{"compound": "Ti3Te2Se", "space_group": "R32", "method": "GGA-PBEsol", "cell volume per atom [A^3/atom]": 19}